Computed values

rVV10 run on SiH3Br (Cmc21, no. 36), under 1 GPa finished: lowest optical phonon at the zone centre (negative if imaginary) = 49.33 cm⁻¹
PBEsol+SOC run on Ni2VTiSi4 (P4/mmm, no. 123) finished: density of states within about 0.2 eV of the Fermi level = 0.616 states/eV per atom, largest spin moment on one atom = 0.600 μB, largest orbital moment on one atom, in size = 0.011 μB